{"formula": "barium strontium tin sulfide BaSrSn2S4", "sg": "P2/m", "xc": "OFR2", "volume [Å³ per atom]": 26.9}
{"formula": "lutetium nickel silicide LuNi2Si2", "sg": "I4/mmm", "case": "uniaxially strained by -1% along [100]", "xc": "PET-OMat-S (machine-learned potential)", "remark": "without LO-TO splitting", "highest zone-center phonon frequency [cm⁻¹]": 433}
{"formula": "SnPbGe3Si3", "sg": "Pm", "xc": "r2SCAN", "lowest optical phonon at the zone centre (negative if imaginary) [cm⁻¹]": 43.65}
{"formula": "MgTiO3", "sg": "Cmcm", "xc": "TASK", "mean electron effective mass [electron masses]": 1.23}
{"formula": "AuCu2SbS4", "sg": "I-42m", "case": "uniaxially strained by -1% along [001]", "xc": "r2SCAN", "lattice constant a [Å]": 5.549, "lattice constant c [Å]": 10.71, "density [g/cm³]": 5.782, "mean distance to the nearest neighbour [Å]": 2.337, "shortest distance from Au to its first shell of neighbours [Å]": 2.494, "longest distance from Au to its first shell of neighbours [Å]": 2.494}
{"formula": "beryllium zinc telluride BeZn3Te4", "sg": "P-4m2", "case": "biaxially strained by +1.2% in the (100) plane", "xc": "r2SCAN", "lattice constant c [Å]": 12.20, "density [g/cm³]": 5.402, "mean distance to the nearest neighbour [Å]": 2.594, "shortest distance from Te to its first shell of neighbours [Å]": 2.507, "longest distance from Te to its first shell of neighbours [Å]": 2.658, "strain normal to the (100) plane [%]": -0.725}
{"formula": "ZrTiZn4", "sg": "F-43m", "xc": "PBEsol", "volume [Å³ per atom]": 15.3}
{"formula": "titanium nitride TiN", "sg": "P-6m2", "xc": "r2SCAN", "lattice constant a [Å]": 2.887, "lattice constant c [Å]": 2.708, "density [g/cm³]": 5.257, "mean distance to the nearest neighbour [Å]": 2.147, "experiment": "TiN (cubic, Fm-3m): density 5.4 g/cm³ (293 K)"}
{"formula": "Al3PTe2", "sg": "I4/mmm", "xc": "HSE06", "remark": "doubtful: it relaxed to a cell whose proportions differ from the given one's by over 8%", "density of states within about 0.2 eV of the Fermi level [states/eV per atom]": 0.182, "shear modulus (Hill average) [GPa]": 20.41, "Young's modulus (Hill average) [GPa]": 49.83, "elastic constant C11 [GPa]": 159.2, "elastic constant C12 [GPa]": 25.94, "elastic constant C13 [GPa]": 7.73}
{"formula": "rubidium iridium sulfide RbIrS2", "sg": "R-3m", "xc": "PBEsol", "hole mass (harmonic mean over directions) [m_e]": 0.801}
{"formula": "Cd4S2SeTe", "sg": "Amm2", "xc": "PET-OMat-S+D3(BJ) (machine-learned potential)", "formation energy [eV per atom]": -0.54}
{"formula": "strontium indium silicide Sr2InSi", "sg": "Amm2", "xc": "MS2", "volume [Å³ per atom]": 31.8}
{"formula": "sodium silver iodide Na4AgI5", "sg": "Immm", "xc": "HSE06", "lowest optical phonon at the zone centre (negative if imaginary) [cm⁻¹]": -26.48}
{"formula": "Al3PSb2", "sg": "I-4m2", "case": "biaxially strained by +0.5% in the (110) plane", "xc": "r2SCAN", "strain normal to the (110) plane [%]": -0.473}
{"formula": "CdInPTe", "sg": "R3m", "xc": "PET-OMat-S (machine-learned potential)", "lowest optical phonon at the zone centre (negative if imaginary) [cm⁻¹]": 34.30}
{"formula": "intermetallic Cu3Sn", "sg": "I4/mmm", "xc": "r2SCAN", "density of states within about 0.2 eV of the Fermi level [states/eV per atom]": 0.225, "mean Fermi velocity [10⁵ m/s]": 10.25, "Drude plasma energy (mean over directions) [eV]": 7.751, "Drude plasma energy (in the basal plane) [eV]": 7.834, "Drude plasma energy (along c) [eV]": 7.582, "resistivity times mean free path, ρλ (mean over directions) [10⁻¹⁶ Ω m²]": 9.393}
{"formula": "Al5PAs4", "sg": "R3m", "xc": "r2SCAN", "volume [Å³ per atom]": 22.4}
{"formula": "AcHgO6I", "sg": "P312", "case": "biaxially strained by +1% in the (10-10) plane", "xc": "PET-MAD-S 1.6+D3(BJ) (machine-learned potential)", "energy relative to the unstrained cell [meV/atom]": 1.101, "mean in-plane stress, positive in tension [GPa]": 1.069}
{"formula": "LiCaIrH6", "sg": "F-43m", "xc": "LDA", "mean electron effective mass [electron masses]": 0.48}
{"formula": "Li2TeIBr5", "sg": "Cm", "case": "+2% uniaxial deformation along [100], cell otherwise fixed", "xc": "rVV10", "remark": "without LO-TO splitting", "highest zone-center phonon frequency [cm⁻¹]": 258}
{"formula": "2-MnP4", "sg": "P-1", "case": "(010) biaxial strain, ε∥ = +2%, ε⊥ = 0", "xc": "HSE06", "theoretical smallest direct gap [eV]": 1.809, "energy relative to the unstrained cell [meV/atom]": 13.98, "mean in-plane stress, positive in tension [GPa]": 7.406, "experiment": "unstrained MnP4 (monoclinic 8-layer (8L), C2/c): band gap 0.28 eV (single crystal, thermal gap, twice the resistivity activation energy, resistivity vs temperature)"}
{"formula": "thallium zinc fluoride Tl2ZnF4", "sg": "I4/mmm", "xc": "HSE06", "theoretical smallest direct gap [eV]": 4.795}
{"formula": "YBS3", "sg": "C2/m", "case": "biaxially strained by +2.25% in the (001) plane", "xc": "HSE06", "lattice constant a [Å]": 10.97, "lattice constant b [Å]": 8.229, "lattice constant c [Å]": 4.105, "density [g/cm³]": 3.516, "mean distance to the nearest neighbour [Å]": 2.095, "shortest distance from Y to its first shell of neighbours [Å]": 2.780}
{"formula": "Si3C", "sg": "Pmn21", "case": "biaxially strained by -1% in the (100) plane", "xc": "r2SCAN", "density of states within about 0.2 eV of the Fermi level [states/eV per atom]": 0.056, "energy relative to the unstrained cell [meV/atom]": 3.289, "mean in-plane stress, positive in tension [GPa]": -3.612}
{"formula": "PbAg2Se2", "sg": "P-3m1", "xc": "HSE06", "theoretical smallest direct gap [eV]": 0.993}
{"formula": "cesium platinum hydride Cs2PtH2", "sg": "I4/mmm", "xc": "vdW-DF3-opt2", "volume [Å³ per atom]": 25.1}
{"formula": "NbW2S4Te2", "sg": "Cm", "case": "under 1.5 GPa pressure", "xc": "r²SCAN+D3(BJ)", "lowest optical phonon at the zone centre (negative if imaginary) [cm⁻¹]": 81.49}
{"formula": "chromium gallium selenide CrGa2Se4", "sg": "P-3m1", "case": "constrained to the CrGa2S4 lattice", "xc": "rVV10", "lowest optical phonon at the zone centre (negative if imaginary) [cm⁻¹]": 18.39}
{"formula": "lanthanum yttrium palladium oxide LaY3Pd4O10", "sg": "Pm", "case": "biaxially strained by +2.4% in the (001) plane", "xc": "PBEsol", "volume [Å³ per atom]": 12.8}
{"formula": "intermetallic V6PtNi", "sg": "Pm-3", "xc": "PET-OMat-S (machine-learned potential)", "longitudinal speed of sound in a polycrystal [km/s]": 6.048, "transverse speed of sound in a polycrystal [km/s]": 3.198, "elastic Debye temperature [K]": 448.6}
{"formula": "La2Co8AlGa", "sg": "Immm", "xc": "HSE06", "theoretical band gap [eV]": 0.00}
{"formula": "chalcopyrite CuBS2", "case": "biaxially strained by +2% in the (110) plane", "xc": "r2SCAN", "strain normal to the (110) plane [%]": -1.054}